With r²SCAN, we obtain for a Cu-for-Al substitution in alpha-aluminum(III) oxide (M_tot = 2 μ_B at q = 0, M_tot = 1 μ_B at q = -1) (remark: such energies were too low in their lab check) a classical (Franck-Condon) emission energy for radiative electron capture at charge 0 of 3.69 eV, a vertical photoionisation energy for electron release from charge state -1 of 5.81 eV, a vertical emission energy for recombination of a valence band hole with the defect in charge state -1 of 1.34 eV and a vertical absorption energy for exciting a valence band electron to the defect at charge 0 of 3.46 eV.

Calculations on the Al(CH3)2Cl·CH3C(O)OH adduct preceding gas-phase protolysis to Al(CH3C(O)O)(CH3)Cl and CH4 (spin-zero state) with PBE0-D3(BJ)//ωB97X-D3(BJ) (remark: not checked against measurements) yield a ΔH(298 K) relative to separated reactants of -124.2 kJ/mol.

Calculations on a Ga atom (with a share of the trapped electrons; neighbours O at 1.86, 1.95 and 1.98 Å; nearest metal In at 2.62 Å; 1.84 Å from the defect) at an O vacancy holding one H (charge -1; as H on metal; the missing O was bonded to 3 In and 1 Ga; nearest metals Ga at 1.8 Å, In at 2.2 Å, In at 2.4 Å, In at 2.5 Å and Ga at 3.4 Å) in amorphous phase of In-Ga-Zn-O with 2:1:2 cation stoichiometry with r2SCAN ΔSCF (remark: not checked against measurements; a learned potential made the glass; it may ionize in a larger cell; metals trap two of the electrons, and in HSE06 such forms are almost never as stable as charge +1; without the cell's charged background, about 0.2 eV higher per unit of positive charge) yield a Ga 2p binding energy relative to the average for gallium in the defect-free film of -0.32 eV.

With LC-ωPBE-D3(BJ)/SMD//B3LYP-D4, we obtain for the aqueous cleavage of the Si-O bond of Si(OH)2F-OSiH3 (a cluster model of SiO2) by water (no further explicit waters, etchant at 1 mol/L, associative path) (remark: this method missed its lab check) a Gibbs energy change ΔG for forming the prereaction complex from the separated reactants at 25 °C of 6.0 kJ/mol, a ΔG‡(TS1) vs. separated reactants (Si–O formation, 25 °C) of 44.1 kJ/mol, a ΔG of the adduct intermediate with respect to the separate reactants at 25 °C of 40.9 kJ/mol, a ΔG(TS2, Si–O cleavage + H transfer) vs. separated reactants at 25 °C of 124.3 kJ/mol and a Gibbs free energy of the product complex relative to the separated reactants at 25 °C of 27.5 kJ/mol.

With GGA-PBEsol, we obtain for diffusion of the pair of substitutional S and a vacancy on Si sites along the Σ11 (113)[1-10] symmetric tilt grain boundary in fluorite CoSi2 (remark: not checked against measurements) a segregation energy relative to the same defect in bulk CoSi2 (negative = favourable) of -1.62 eV.

With GGA-PBEsol, we obtain for the band of the symmetric C-H stretch of CH3 bonded to C (mixed with the antisymmetric C-H stretch of CH3 bonded to N; one mode per cell) at the reacting site after the step O-H* + (O)2Hf(NEtMe)2* → (O)3Hf(NEtMe)* + HNEtMe (earlier: Hf(NEtMe)4 binds at O-H and loses NEtMe as HNEtMe, then the grafted group loses NEtMe as HNEtMe to another O-H) on amorphous SiO2 surface carrying 4.1 × 10¹⁴ OH/cm² (A_cell = 1.5 nm²) (remark: not checked against measurements; one small patch, and a learned potential made the glass; the product may have lower forms) an integrated IR absorption intensity per cell, polarised along the surface normal of 0.2 km/mol.

With GGA-PBEsol, we obtain for a Ge-for-Al substitution complexed with an Al monovacancy in zinc-blende aluminium arsenide (ground-state configuration along the migration path) (remark: not checked against measurements) a lowest principal value of the force dipole tensor at defect charge q = -2, Fermi level at the top of the valence band (positive when it dilates the crystal) of -8.1 eV, an intermediate principal component of the defect elastic dipole in charge state -2, Fermi energy at the valence-band maximum, positive for a defect that expands the host of -7.5 eV and a most positive principal value of the elastic dipole tensor for charge state -2, Fermi level pinned at the VBM (positive for an expansive defect) of -7.2 eV.

Calculations on a Ca-for-Y substitution complexed with a F-for-O substitution in bixbyite yttrium sesquioxide (charge -1, spin 1/2, on the Y site with 6 O at a mean 2.28 Å, about C1 symmetry, nucleus: Y with 5 O at 2.22 to 2.33 Å and 1 F at 2.42 Å, 4.0 Å from the atom with the most spin) with DD-PBE0 on HSE06 geometries yield a Voronoi atomic spin population ρ of 0.136 electrons.

Calculations on adsorbed NH2 on chd-precovered (1.2 nm⁻²) Ru(10-15) (1.69 nm² cell, chd: 1,3-cyclohexadiene) with optB88-vdW//rev-vdW-DF2 (remark: the same calculation in rev-vdW-DF2 missed its lab check on clean surfaces; the clean surface's cell may differ in width) yield a change in adsorption energy relative to the clean surface (positive = weaker binding) of 0.16 eV.

With r²SCAN, we obtain for an O atom (bonded to 3 In and 1 Ga; 3.97 Å from the defect) at an O vacancy (charge +2; the missing O was bonded to 2 In and 1 Ga; nearest metals In at 2.1 Å, In at 2.7 Å, Ga at 3.0 Å, Ga at 3.0 Å and Ga at 3.2 Å) in amorphous oxide of In and Ga in the atomic ratio 1:1 (remark: not checked against measurements; a learned potential made the glass; includes a lasting rearrangement of the glass; without the cell's charged background, about 0.2 eV higher per unit of positive charge; with the core hole its sign may differ) an initial-state O 1s binding energy relative to the average for oxygen in the defect-free film of 0.17 eV and a change in the atom's initial-state O 1s binding energy on introducing the defect of -0.10 eV.

Calculations on S/W(110) with 3.5 S atoms nm⁻² adsorbed on the originally clean surface (A = 0.85 nm² per surface cell) with r2SCAN+rVV10 yield a number of back bonds broken in the simulation cell of 0.

With HSE06 ΔSCF on r2SCAN+rVV10 geometries, we obtain for a surface O atom (bonded to 2 Hf, and to Sn of the adsorbate; 0.1 Å above the adsorbate-free surface's top heavy atom) beside the adsorbed product of the step Sn(NMe2)4 → Sn(NMe2)3* + NMe2* on clean (-111) face of HfO2 in the monoclinic phase (adsorption density 0.76 nm⁻²) (remark: its lab check passed, but had no case like this; the product may have lower forms) an O 1s core ionization energy (relative to the vacuum level of the surface with no adsorbate, calibrated using one experimental peak) of 535.57 eV and a ΔEB(O 1s) relative to the substrate line of 0.09 eV.

Calculations on the reaction Hf(N(CH3)2)3(NH2)* + H* → Hf(N(CH3)2)2(NH2)* + HN(CH3)2* on Hf/N-terminated HfN(100) with optB88-vdW//rev-vdW-DF2 (remark: this method puts whole depositions too far uphill) yield a reaction energy relative to isolated adsorbed species, without coadsorbate interactions of 1.24 eV.

With HSE06, we obtain for Ca on Ti's site in rhombohedral BaTiO3 (R3m) (with the pure elements as reservoirs) (remark: a hybrid suits this metal reservoir poorly; not checked against measurements) a formation energy for EF in the middle of the band gap of 3.38 eV, a lowest-formation-energy charge state at midgap of -2 e, a ΔEf(q = 0) with the Fermi energy at the VBM of 5.66 eV and a ΔEf(q = -2) with the Fermi energy at the VBM of 7.54 eV.

Calculations on Ag/ML-MoS2 (single adatom) at 1.5% biaxial tension with rev-vdW-DF2 (remark: the same calculation in r2SCAN+rVV10 missed its lab check on metal adatoms) yield a ΔE_ads from the free atom (negative = exothermic) of -0.726 eV.

Calculations on the reaction Mo((CH3)3CN)2(N(CH3)2)2* → Mo((CH3)3CN)(N(CH3)2)2* + (CH3)3CN* on Mo(321) precovered with 3.0 N(CH3)2 per nm² (1.67 nm² cell) with RPBE//rev-vdW-DF2 (remark: the saddle has no imaginary mode on a rigid slab; any barrier to entering the layer is left out) yield a transition-state energy referenced to the vapour-phase reactant of 7.78 eV.